Computed values

## a-InGaO (In:Ga = 1:5), Ga atom (bonded to 4 O; 2.39 Å from the defect) at interstitial H (charge +1; as a hydroxyl; nearest metals Ga at 2.4 Å, Ga at 2.6 Å, Ga at 2.9 Å, Ga at 2.9 Å and In at 3.1 Å)
DFT-r2SCAN results
remark: not checked against measurements; a learned potential made the glass; includes a lasting rearrangement of the glass; without the cell's charged background, about 0.2 eV higher per unit of positive charge; with the core hole its sign may differ
initial-state chemical shift of the Ga 1s binding energy from its mean in the defect-free film: 0.10 eV
initial-state chemical shift of the Ga 1s XPS binding energy from the same atom's defect-free value: -0.04 eV